First-principles data

Within r2SCAN, Ba3YN3 (Cmc2_1) is found to have a magnetic moment per atom of 0.00 μB/atom.